the reaction Mo(acac)3(g) + 9/2 HCHO(g) → Mo(s) + 9/2 C2H2(g) + 21/2 CO(g) + 21/2 H2(g) (acac: acetylacetonate) was studied in ωB97M-V with measured sublimation enthalpies (remark: this method missed its lab check), where its reaction enthalpy at 298 K equals 16.99 eV. The Mg(Zn)–H(i) complex in OZn (charge +1, Cs symmetry, local vibrational mode: the 3rd highest of 7 found about its light atoms, a bend or wag of H across its bond to O) was studied in RPBE at r2SCAN's lattice, where its harmonic vibrational wavenumber equals 613 cm⁻¹. Within HSE, the point defect P(Ga) in AsGa (charge +1, spin 1/2, about C3v symmetry, nucleus: Ga with 4 As at 2.45 to 2.46 Å, 6.16 Å from the atom with the most spin, mean of 6 alike) (remark: the isotropic part lacks core polarization) is found to have a principal value of A(⁶⁹Ga) closest to zero of 43.3 MHz, an intermediate-magnitude principal value of the ⁶⁹Ga hyperfine tensor of 43.7 MHz and a largest-magnitude principal value of the ⁶⁹Ga hyperfine tensor of 47.6 MHz. Within r2SCAN+rVV10//rev-vdW-DF2, the reaction AlH3(N(CH3)3)* → AlH2(N(CH3)3)* + H* on Al-terminated θ-CuAl2(001) precovered with 1.1 dmap per nm² (1.83 nm² cell, dmap: 1-dimethylamino-2-propoxide) (remark: the same calculation in rev-vdW-DF2 missed its lab check on clean surfaces' barriers; the surface itself rearranges; the clean surface's cell may differ in width) is found to have a change in apparent activation energy relative to the clean surface, both measured from the gas phase of 0.34 eV. Within GGA-PBEsol, tetragonal (P42/nmc) ZrO2 with La on 6.25% of the cation sites and Ta on 6.25% of the cation sites (stress-free, one quasi-random Zr28La2Ta2O64 cell) (remark: not checked against measurements) is found to have a short lattice constant of the pseudocubic cell of 5.098 angstrom, a second-longest pseudocubic lattice parameter of 5.115 angstrom and a length of the longest pseudocubic cell edge of 5.207 angstrom. Within PBEsol on r2SCAN+rVV10 geometries, a free-standing (0001)-cut membrane of corundum-structured Al2O3 (R-3c) comprising 8 cationic layers (indexed on a 4.8 × 4.8 × 13.0 Å cell, with 3 H2O taken up on each face per 20 Å² cell) (remark: not checked against measurements; sensitive to the arrangement of H) is found to have an abs. face-to-face vacuum-level offset of 0.01 eV. The point defect Co(i) in GaN was studied in r2SCAN with HSE06 band edges (remark: a lower state may be missing), where its maximum stable charge state, q_max equals 2 e and its q_min (lowest stable charge state) equals 0.00 e. MgO(100) from a bare start, with 5.7 O per nm² substituted, each by 2 Cl (1.41 nm² cell) was studied in r2SCAN+rVV10 (remark: a rebuilt layer, which a real surface needn't reach; from a provisional projection), where its average ICOHP of the intact Mg–O back bonds before surface modification (lifted surface Mg bonded to 4 added Cl) equals -1.41 eV and its mean ICOHP of unbroken Mg–O backbonds after surface modification (lifted surface Mg bound to 4 added Cl) equals -1.54 eV. Within r2SCAN+rVV10, a free-standing (100) film of 8 cation layers cut from tetragonal (P42/nmc) ZrO2 (indexed on a 3.6 × 3.6 × 5.2 Å cell, 1×2 cell, bare) (remark: not checked against measurements; it may have no barrier to the lower form; only metastable) is found to have an average cation Bader charge in cation layer 7 (counted from the surface with the higher vacuum level) of 2.66 e and an average cation Bader charge in cation layer 8 (counted from the surface with the higher vacuum level) of 2.61 e. Within ωB97M-V//ωB97X-D3(BJ), the gas-phase DEA channel NHBr2 + e⁻ → NBr2⁻ (as loosely bound fragments) + H (remark: not checked against measurements) is found to have a thermochemical reaction threshold ΔE(0 K) of 1.22 eV. the gas-phase dissociative electron attachment e⁻ + Ir(CO)(PMe3) → Ir(CO)⁻ + PMe3 was studied in B2GP-PLYP-D3(BJ)//ωB97X-D3(BJ) (remark: not checked against measurements; includes a large, rough spin-orbit shift), where its thermochemical reaction threshold ΔE(0 K) equals 1.03 eV. Within r2SCAN+SOC, hexagonal AuBiCa in P6_3mc, No. 186 (r2SCAN structure) (remark: without dispersion, so weakly bound layers or chains may lie too far apart; its Fermi surface is small, so slight doping could change this greatly) is found to have a ballistic-limit conductance per cross-sectional area, current crossing the (0001) plane of 0.0346 ×10¹⁵ S/m², a ballistic-limit conductance per cross-sectional area, current crossing the (10-10) plane of 0.0479 ×10¹⁵ S/m², a ballistic-limit conductance per cross-sectional area, current crossing the (11-20) plane of 0.0484 ×10¹⁵ S/m² and a ballistic-limit conductance per cross-sectional area, current crossing the (10-11) plane of 0.0456 ×10¹⁵ S/m². The reaction H(g) + F* → HF(g) (abstraction by a radical) at a surface Si atom on otherwise H-covered 4H-SiC(0001) (a neighbouring Si bears H, 0.98 nm² cell) was studied in r2SCAN+rVV10 (remark: this method missed its lab check on barriers), where its activation barrier relative to the adsorbed state equals 1.46 eV, its TS energy vs. separated reactants equals 1.40 eV, its reverse activation energy from the adsorbed products equals 0.85 eV and its overall reaction barrier, maximum energy rise from any state to a subsequent state, including product desorption equals 1.46 eV. The reaction RuO4 → RuO3* + O* at a full inhibitor layer of butanethiol (bound by BuSH → C4H9S* + ½ H2; 6.1 per nm²) on bare Cu(111) (1.48 nm² cell) was studied in optB88-vdW//r2SCAN+rVV10 (remark: not checked against measurements; from a constrained structure, not a true saddle; includes a rearrangement of the surface; the inhibitors move aside, over an unknown barrier; the top may be a constrained point on the way into the layer), where its apparent activation energy relative to the separated reactants equals 0.53 eV and its transition-state destabilization by the inhibitor (positive if raised), inhibited minus uninhibited surface at their respective best sites equals 2.43 eV. Within HSE06-D3(BJ)//r2SCAN+rVV10, MoCl5 adsorbed on amorphous Ta2O5 with 4.7 OH/nm² (1.27 nm² cell) (remark: not checked against measurements; includes a surface proton's move; one patch of a glass that a learned potential made; the slab has a lower form) is found to have an energy of molecular adsorption, with negative values meaning bound of -2.78 eV. Within harmonic transition-state theory on rev-vdW-DF2, the dissociation of adsorbed CHCHCO into adsorbed CHCHC and O on Rh(211) (remark: this method missed its lab check on barriers) is found to have a decadic logarithm of the forward rate coefficient in s⁻¹ at 200 °C of 3.8, a decadic logarithm of the forward rate coefficient in s⁻¹ at 300 °C of 5.4, a decadic logarithm of the forward rate coefficient in s⁻¹ at 400 °C of 6.5 and a log10 of the backward rate constant in site⁻¹ s⁻¹ at 300 °C and unit coverages of 0.9.